Calculated properties

Calculations on La₃NpO₄Cl₄ [P4mm, #99] with r2SCAN yield an absolute local spin moment on Np including SOC of 3.30 μ_B and a net spin magnetic moment including spin–orbit interaction of 3.87 μB per formula unit.
With r2SCAN+rVV10, we obtain for Ce₂BiI₂ [R-3m, #166] an absolute local spin moment on Ce including SOC of 1.13 μ_B.
Calculations on Ba₂PtInO₆ [R-3m, #166] with r2SCAN yield an absolute local spin moment on Pt including SOC of 0.26 μ_B and a net spin magnetic moment including spin–orbit interaction of 0.77 μB per formula unit.
Calculations on PbFePtO₆ [P-3, #147] with r2SCAN yield an absolute local spin moment on Fe including SOC of 2.18 μ_B.
Calculations on HfZrFe [C2/m, #12] with r2SCAN yield an absolute local spin moment on Fe including SOC of 1.54 μ_B.
With r2SCAN+U, we obtain for Li2CuW2O8 [P-1] an absolute local spin moment on Cu including SOC of 0.73 μ_B.
With r2SCAN+U, we obtain for LiNi₂AtO₆ [R3, #146] an absolute local spin moment on Ni including SOC of 1.67 μ_B.
With r2SCAN+rVV10, we obtain for Rb₃NpSe₄ [P2/c, #13] an absolute local spin moment on Np including SOC of 2.45 μ_B and an absolute local spin moment on Se including SOC of 0.14 μ_B.
With r2SCAN, we obtain for RhPd₂Pt₅ [Fmmm, #69] an absolute local spin moment on Rh including SOC of 0.94 μ_B, an absolute local spin moment on Pd including SOC of 0.23 μ_B, an absolute local spin moment on Pt including SOC of 0.30 μ_B and a net spin magnetic moment including spin–orbit interaction of 2.81 μB per formula unit.
With r2SCAN, we obtain for CaBiPuO6 [P-31c] an absolute local spin moment on Pu including SOC of 1.08 μ_B and a net spin magnetic moment including spin–orbit interaction of 0.95 μB per formula unit.
With r2SCAN, we obtain for Y₂CoIr₃Ga₄ [P-4m2, #115] an absolute local spin moment on Co including SOC of 0.80 μ_B.
Calculations on Mg₂MnWO₆ [P2₁/c, #14] with r2SCAN+U yield an absolute local spin moment on Mn including SOC of 4.06 μ_B.
With r2SCAN+U, we obtain for Li₂NiSn₃O₈ [R-3m, #166] an absolute local spin moment on Ni including SOC of 1.69 μ_B.
Calculations on Co3Ir5 [C2/c] with r2SCAN yield an absolute local spin moment on Co including SOC of 2.03 μ_B and a net spin magnetic moment including spin–orbit interaction of 7.40 μB per formula unit.
Calculations on CeTaN₂S [P4mm, #99] with r2SCAN yield an absolute local spin moment on Ce including SOC of 0.79 μ_B.
Calculations on Hf₂Fe₃Ir [P6₃/mmc, #194] with r2SCAN yield an absolute local spin moment on Fe including SOC of 2.43 μ_B.
With r2SCAN, we obtain for Sc₂PuS₄ [Cmcm, #63] an absolute local spin moment on Pu including SOC of 4.79 μ_B.
Calculations on CuZn₂WO₆ [P2₁/c, #14] with r2SCAN yield an absolute local spin moment on Cu including SOC of 0.63 μ_B.
Calculations on NiRhPtSn [F-43m, #216] with r2SCAN yield an absolute local spin moment on Ni including SOC of 0.56 μ_B and a net spin magnetic moment including spin–orbit interaction of 0.37 μB per formula unit.
With r2SCAN, we obtain for GdYScSbO₇ [Imma, #74] an absolute local spin moment on Gd including SOC of 6.84 μ_B.
Calculations on Rb₃La₃UTe₈ [R-3m, #166] with r2SCAN+rVV10 yield an absolute local spin moment on U including SOC of 2.02 μ_B and a net spin magnetic moment including spin–orbit interaction of 1.91 μB per formula unit.
With r2SCAN, we obtain for Tl2NpW3O12 [R-3m] an absolute local spin moment on Np including SOC of 2.39 μ_B and a net spin magnetic moment including spin–orbit interaction of 2.84 μB per formula unit.
Calculations on Rb₃Li₂NpCl₉ [P-3m1, #164] with r2SCAN+U yield an absolute local spin moment on Np including SOC of 2.72 μ_B and a net spin magnetic moment including spin–orbit interaction of 2.87 μB per formula unit.
With r2SCAN, we obtain for YbNb(BO3)2 [R-3] an absolute local spin moment on Yb including SOC of 0.33 μ_B, an absolute local spin moment on Nb including SOC of 0.74 μ_B and a net spin magnetic moment including spin–orbit interaction of 1.11 μB per formula unit.